Compound  Symmetry  System  Theory  Remark  Formation energy [eV]
Hf₃TiVN₅  R3m, #160  neutral Ti-on-Hf antisite defect (Ti_Hf) (site 3 of 3), 40-atom cell, from the pure elements  GGA-PBEsol  doubtful: the cells may differ in a second way, such as a distortion that only some of them made, so their differences needn't come from the stated change  -0.21
LaLuSc₂Se₆  P3m1, #156  neutral La-on-Sc antisite defect (La_Sc) (site 2 of 2), 30-atom cell, from the pure elements  GGA-PBEsol  -  -1.08
Na₄CdAs₂  R3̄m, #166  neutral missing Na atom (v_Na) (9-fold site), 28-atom cell, from the pure elements  DFT-LDA  doubtful: it includes the strain energy of another functional's geometry  1.78
Y₁₀Sn₃As₃  P6̄2m, #189  neutral As-on-Sn antisite defect (As_Sn), 32-atom cell, from the pure elements  MACE-MPA-0 (machine-learned potential)  -  -0.83
Au2CuZn4  R-3m  neutral Zn vacancy (13-fold site), 28-atom cell, from the pure elements  PET-MAD-S 1.6 (machine-learned potential)  -  0.83
HfVS₂Se₂  -  neutral missing Se atom (Va_Se) in a sheet, 36-atom cell, from the pure elements  r²SCAN  -  0.24
Mg₄Pd₃  R3̄, #148  neutral missing Mg atom (v_Mg) (next to 7 Mg and 7 Pd), 28-atom cell, Mg-rich  DFT-LDA  doubtful: it includes the strain energy of another functional's geometry  0.44
TaSn₃S₂Se₆  P3m1, #156  neutral missing Se atom (v_Se) (site 1 of 6), 48-atom cell, from the pure elements  rVV10  -  1.78
ordered Hf₀.₇₅Zr₀.₂₅S₀.₅Se₁.₅  Cm, #8  neutral missing Se atom (v_Se) (site 2 of 4), 36-atom cell, from the pure elements  HSE06+D3(BJ)  doubtful: it includes the strain energy of another functional's geometry  4.09
AgInGeSe4  I-4  neutral In vacancy, 35-atom cell, from the pure elements  HSE  doubtful: it includes the strain energy of another functional's geometry  3.64
Hf₃IrAu₂Al₃  P31m, #157  neutral Ir-on-Al antisite defect (Ir_Al), 27-atom cell, from the pure elements  vdW-DF3-opt2  doubtful: it includes the strain energy of another functional's geometry  0.81
SrPd₄Al₈  C2/m, #12  neutral missing Al atom (v_Al) (10-fold site), 26-atom cell, from the pure elements  r2SCAN+rVV10+SOC  -  1.96
Al₅Ge  Cmmm, #65  neutral Ge-on-Al antisite defect (Ge_Al) (site 3 of 3), 36-atom cell, Al-rich  r2SCAN+rVV10  doubtful: it includes the strain energy of another functional's geometry  -0.08
TaW₅Mo₄  P4/mmm, #123  neutral Mo-on-W antisite defect (Mo_W) (site 3 of 3), 40-atom cell, from the pure elements  r2SCAN+SOC  doubtful: it includes the strain energy of another functional's geometry  0.03
MoTlOI₄  P1, #1  neutral I-on-Tl antisite defect (I_Tl), 28-atom cell, from the pure elements  N12  not the ground state; doubtful: it includes the strain energy of another functional's geometry  1.91
BaPdCuSb₂  P4/nmm, #129  neutral C interstitial defect (Cᵢ), 30-atom cell, from the pure elements  DFT-LDA  doubtful: it includes the strain energy of another functional's geometry  2.88
ordered Mg₀.₄Cd₀.₂Zn₀.₄Se  P1, #1  neutral missing Mg atom (v_Mg) (site 2 of 2), 30-atom cell, from the pure elements  r²SCAN  doubtful  5.46
Tl₂HgSiSe₄  I4̄2m, #121  neutral missing Tl atom (v_Tl), 32-atom cell, from the pure elements  DFT-LDA  doubtful: it includes the strain energy of another functional's geometry  1.42
PtPdNi₃  C2/m, #12  neutral Pt-on-Ni antisite defect (Pt_Ni) (next to 5 Ni, 5 Pd and 1 Pt), 30-atom cell, from the pure elements  PET-OMat-S (machine-learned potential)  -  -0.15
Sn2SiGe2  P1  neutral Sn interstitial, 30-atom cell, from the pure elements  HSE  doubtful: it includes the strain energy of another functional's geometry  3.60
Sc₂Ni₁₂P₇  P6̄, #174  neutral missing P atom (v_P) (3-fold site), 42-atom cell, from the pure elements  GGA-PBEsol  -  1.89
Ag3In2GaSe6  C2  neutral Se vacancy (site 4 of 6), 24-atom cell, from the pure elements  HSE  -  2.56
TlIO₃ (thallium(I) iodate)  R3m, #160  neutral missing I atom (v_I), 45-atom cell, from the pure elements  r²SCAN  -  5.03
Al₂S₂Se  I4₁md, #109  neutral missing Se atom (v_Se), 40-atom cell, from the pure elements  PET-OMat-S (machine-learned potential)  -  2.96
TiMoB4  P6/mmm  neutral B vacancy, 24-atom cell, from the pure elements  GGA-PBEsol  -  0.77
NaC2O2  P21/c  neutral O vacancy (3-fold site), 40-atom cell, from the pure elements  HSE  doubtful: it includes the strain energy of another functional's geometry  4.33
Sr₃AsClBr₂  P4/mmm, #123  neutral Br-on-Cl antisite defect (Br_Cl), 28-atom cell, from the pure elements  DFT-LDA  doubtful: it includes the strain energy of another functional's geometry  0.16
W₂TiMoTe₈  Pmm2, #25  neutral Cu interstitial defect (Cuᵢ), 24-atom cell, from the pure elements  rev-vdW-DF2  doubtful: it includes the strain energy of another functional's geometry  1.36
TiTa₂Nb₃C₃  R3, #146  neutral missing Ta atom (v_Ta) (site 2 of 2), 36-atom cell, from the pure elements  r²SCAN  -  5.43
CsGdTe₄  P4/nbm, #125  neutral Gd interstitial (Gdᵢ), 24-atom cell, from the pure elements  GGA-PBEsol  doubtful  0.39
NbAuAl  P6₃/mmc, #194  neutral missing Au atom (v_Au), 36-atom cell, from the pure elements  MS0  doubtful: it includes the strain energy of another functional's geometry  2.78
HfZrO  P3m1, #156  neutral Zr-on-Hf antisite defect (Zr_Hf), 27-atom cell, from the pure elements  vdW-DF-cx  doubtful: it includes the strain energy of another functional's geometry  -0.07